{"compound": "RuCo2TiSi8", "space_group": "#123", "method": "DFT-LDA", "E_form [eV/atom]": -0.4}
{"compound": "RbBiRu2O6", "space_group": "#123", "method": "GGA-PBE", "E_form [eV/atom]": -1.0}